Formula; Space group; Case; Method; Remark; Result
tetragonal Ag2AuSiSe4(100) slab; I-42m, No. 121; 8.7 Å thick; GGA-PBEsol; -; near-Fermi-level density of states (DOS, window half-width ≈ 0.2 eV) 0.413 states/eV per atom
tetragonal NbZr4N4(100) slab; I4/m, No. 87; 7.1 Å thick; GGA-PBEsol; -; near-Fermi-level density of states (DOS, window half-width ≈ 0.2 eV) 0.441 states/eV per atom
orthorhombic Ag2SbS3; Imm2, No. 44; -; MGGAC; doubtful: the cell's symmetry or starting geometry may have kept it from a lower structure; near-Fermi-level density of states (DOS, window half-width ≈ 0.2 eV) 0.170 states/eV per atom
bcc Cr(311) slab; -; 8.9 Å thick; r2SCAN+rVV10; -; near-Fermi-level density of states (DOS, window half-width ≈ 0.2 eV) 0.749 states/eV per atom
tetragonal Au2RhY(100) slab; I4/mmm, No. 139; 8.0 Å thick; HSE; -; near-Fermi-level density of states (DOS, window half-width ≈ 0.2 eV) 0.301 states/eV per atom
Zr2NiZn3; P63/mmc; (10-10) surface, 4.4 Å film; HSE; -; near-Fermi-level density of states (DOS, window half-width ≈ 0.2 eV) 0.740 states/eV per atom
orthorhombic Ir2LaSrGe4(010) slab; Amm2, No. 38; 11.0 Å thick; optB88-vdW; -; near-Fermi-level density of states (DOS, window half-width ≈ 0.2 eV) 0.593 states/eV per atom
tetragonal RuTi3(110) slab; P4/mmm, No. 123; 8.6 Å thick; r²SCAN; -; near-Fermi-level density of states (DOS, window half-width ≈ 0.2 eV) 0.848 states/eV per atom
rhombohedral Pt3Te2(10-11) slab; R32, No. 155; 14.1 Å thick; r2SCAN+SOC; -; near-Fermi-level density of states (DOS, window half-width ≈ 0.2 eV) 0.400 states/eV per atom
orthorhombic Al3AgTi2(010) slab; Cmmm, No. 65; 6.2 Å thick; v2-sregTM; -; near-Fermi-level density of states (DOS, window half-width ≈ 0.2 eV) 1.012 states/eV per atom
Sn4Au; -; thin film exposing the (010) face, ca. 12 Å thick; SOGGA; doubtful; near-Fermi-level density of states (DOS, window half-width ≈ 0.2 eV) 0.513 states/eV per atom
Zr2CoNiSb2; I-42d; (110) surface, 4.3 Å film; r2SCAN+rVV10; -; near-Fermi-level density of states (DOS, window half-width ≈ 0.2 eV) 1.374 states/eV per atom
tetragonal Pt8Ir(001) slab; I4/mmm, No. 139; 3.9 Å thick; r²SCAN; -; near-Fermi-level density of states (DOS, window half-width ≈ 0.2 eV) 1.330 states/eV per atom
ReFeP; Pnma; (010) surface, 3.7 Å film; DFT-LDA; -; "near-Fermi-level density of states (DOS, window half-width ≈ 0.2 eV) 1.240 states/eV per atom; degree of spin polarisation around EF -51.55 %; highest spin magnetic moment among all atomic sites 2.318 Bohr magnetons"
tetragonal ZnScMg2(110) slab; P4mm, No. 99; 4.4 Å thick; DFT-LDA; -; near-Fermi-level density of states (DOS, window half-width ≈ 0.2 eV) 0.940 states/eV per atom
rhombohedral SnAlS2(11-20) slab; R-3m, No. 166; 8.6 Å thick; BLYP; -; near-Fermi-level density of states (DOS, window half-width ≈ 0.2 eV) 0.245 states/eV per atom